Within the study of adsorption in HSE06 (starting from r2SCAN+rVV10's structures), the (001) surface of NaCuReCl6 (space group P21) (slab: large) is found to have an adsorption energy of CO by HSE06 of -0.69 eV.
Within the study of adsorption in HSE06 (starting from r2SCAN's structures), a (001)-oriented Ba$_{2}$PdO$_{3}$ surface (space group Immm) (slab: large) is found to have an adsorption energy of CO by HSE06 of -0.49 eV.
Within the study of adsorption in HSE06 (starting from r2SCAN+rVV10's structures), a (010)-oriented PdPt$_{3}$Sn$_{4}$S$_{4}$ surface (space group Pca2$_{1}$) (slab: large) is found to have an adsorption energy of CO by HSE06 of -0.63 eV.